r2SCAN+rVV10 predicts that Tl2SrNb2O7 (C2/m) has a field gradient Vzz (Tl) of -10.7 ×10²¹ V/m², a field gradient's asymmetry (Tl) of 0.60, a field gradient Vzz (Sr) of 1.21 ×10²¹ V/m², a field gradient's asymmetry (Sr) of 0.26, a quadrupole coupling size (Sr) of 8.94 MHz and a highest NQR line (Sr) of 1.48 MHz.
r2SCAN+rVV10 gives BaYAuTe2S (Cmcm) a field gradient Vzz (Ba) of -1.10 ×10²¹ V/m², a field gradient's asymmetry (Ba) of 0.60, a quadrupole coupling size (Ba) of 6.27 MHz, a highest NQR line (Ba) of 3.32 MHz, a field gradient Vzz (Y) of -1.59 ×10²¹ V/m² and a field gradient's asymmetry (Y) of 0.77.